According to PBEsol, HfVC (space group Fmmm) has a density of states within about 0.2 eV of the Fermi energy of 0.645 states/eV per atom, a VRH shear modulus G of 117.1 GPa, a Hill-averaged Young's modulus of 297.3 GPa, a Drude ħω_p (rms average over x, y and z) of 4.195 eV, a ρ0λ averaged over transport directions of 10.43 10⁻¹⁶ Ω m² and an isotropic Poisson ratio (VRH) of 0.269.

According to r2SCAN, Pb2Cl5F (space group I4mm, No. 107) (remark: doubtful: the cell and its end members may not have kept one structure) has an enthalpy of mixing ΔH_mix from the Fm-3m end members PbF3 and PbCl3 of -10.13 meV atom⁻¹.

According to HISS+SOC, Ta3Ir (space group Pm-3n) has a density of states within about 0.2 eV of the Fermi energy of 0.192 states/eV per atom.

At the HSE06+D3(BJ) level, Na2PtI6 (space group R-3, No. 148) (uniaxial strain ∥ [11-20]: +1.5%) shows a cell volume per atom of 32.7 Å³ per atom.

According to HSE06, Hg3MgSeTe3 (space group Pmm2, No. 25) has a cell volume per atom of 33.4 Å³ per atom.

At the r²SCAN+SOC level, Li2CaThTe4 (space group P2/m) shows a calculated VBM–CBM gap of 1.22 eV.

According to r2SCAN, BeHF (space group I212121, No. 24) ((100) in-plane biaxial strain of -3%, no out-of-plane cell relaxation) has a lowest zone-centre optic mode frequency (negative when imaginary) of 137.8 cm⁻¹, a relative permittivity εr (electronic contribution, averaged over directions) of 2.132 and an isotropically averaged refractive index n(λ → ∞) of 1.460.

According to HSE06, Zr2NiP (space group Amm2, No. 38) has a calculated VBM–CBM gap of 0.00 eV.

According to PET-MAD-S 1.6 (machine-learned potential), RbLiTeBr6 (space group P312, No. 149) (remark: without LO-TO splitting) has a maximum zone-center phonon frequency (no LO-TO splitting) of 256 cm⁻¹.

According to r2SCAN, Mg6HfO8 (space group Fm-3m, No. 225) has a cell volume per atom of 10.5 Å³ per atom.

According to HSE06, W2NiAl3 (space group R-3m, No. 166) (uniaxial strain ∥ [0001]: -3%) has a cell volume per atom of 13.3 Å³ per atom.

According to LDA, Ba2Sb2S5 (space group P21/c) has a reciprocal of the direction-averaged inverse hole effective mass of 0.692 m_0.

According to r2SCAN, ScIn5N6 (space group P-4m2, No. 115) has a reciprocal of the direction-averaged inverse hole effective mass of 0.527 m_0.

At the BEEF-vdW level, NaAcSeTe (space group R3m, No. 160) shows a me* of 0.53 m_0.

At the HSE06 level, Si2S3O (space group C2, No. 5) shows a lattice parameter along the a axis of 9.647 Å, a unit-cell parameter b of 5.703 Å, a lattice parameter c of 5.264 Å, a ρ_calc of 2.234 g/cm³, a mean nearest-neighbour distance of 1.878 Å and a β (conventional cell) of 120.2 °.

According to PBEsol, Na2AgF3 (space group Immm, No. 71) (remark: without LO-TO splitting) has a maximum zone-center phonon frequency (no LO-TO splitting) of 285 cm⁻¹.

At the PBEsol+DMFT level, ilmenite-type nickel titanium trioxide (remark: not the ground state) shows a largest long-lived d-shell local moment in the paramagnetic state of 1.855 μ_B and a maximum instantaneous local moment of a d shell of 1.898 μ_B.

According to PBEsol, Ba2As (space group Fm-3m, No. 225) has an E_f of -0.91 eV/atom.

According to LDA, SrOs2O6 (space group P-31m, No. 162) ((0001)-plane biaxial strain: +1.5%) has a strain-induced change in total energy of 5.389 meV atom⁻¹ and an average in-plane stress (tensile positive) of 4.364 GPa.

At the RPA@r²SCAN level, CuIn2 (space group Fm-3m, No. 225) shows an E_f of -0.04 eV/atom.

According to PBEsol, SrAu4Ag (space group F-43m, No. 216) has a resistivity ρ at 300 K of 20.1 micro-ohm cm.

According to HSE06, TiTa2VC3 (space group R3m, No. 160) has a density of states within about 0.2 eV of the Fermi energy of 0.517 states/eV per atom.

At the SevenNet-0+D3(BJ) (machine-learned potential) level, SrCaI4 (space group P2/m, No. 10) ((100)-plane biaxial strain: -2%) shows a strain-induced change in total energy of 2.655 meV atom⁻¹ and an average in-plane stress (tensile positive) of -0.485 GPa.

According to PBEsol, Mg2CdZnO4 (space group R3m, No. 160) (remark: without LO-TO splitting) has a maximum zone-center phonon frequency (no LO-TO splitting) of 587 cm⁻¹.